First-principles data

Q: What does PBE+D3(BJ) give for a mercury-for-aluminum substitution (Hg_Al) (site 1 of 2) in InGaAlN₃ in P3m1 (substituted fraction x = 1/6)?
A: The calculated maximum gap around the Fermi energy is 1.001 eV and the calculated occupied-unoccupied gap is 0.000 eV.

Task: estimate the DFT (PBE) result for AlTaO₄ (100) in C2/m (5.8 Å thin film).
Answer: electron affinity χ 3.2 eV

Q: What does DFT (r2SCAN) give for PbSiGe₂ in P1?
A: The density of states within about 0.4 eV of the Fermi energy is 0.078 states/eV per atom.

Task: estimate the DFT (LDA) result for a tellurium-for-arsenic substitution (Te_As) (5-fold site) in WMoP₂As₂ in Cm (Te doping level: 8.33%).
Answer: density of states within about 0.4 eV of the Fermi energy 0.266 states/eV per atom